Q: What does HSE06 hybrid DFT give for Sr2AuAsO6 (space group C2/m)?
A: The ΔHf is -1.74 eV/atom.

Task: estimate the HSE06 hybrid DFT result for Zr₂NbSi₂ (space group P4/mbm, no. 127) (remark: doubtful: it includes the strain energy of another functional's geometry).
Answer: ΔHf -0.97 eV/atom